r2SCAN meta-GGA predicts that the (011) surface plane of triclinic V12Cu3Ga4AlN4 (P1) has a surface energy γ of 2.55 J m⁻². r2SCAN meta-GGA gives the (01-18) surface plane of rhombohedral TiMnCo4Ge2 (R-3m) a surface energy γ of 2.10 J m⁻².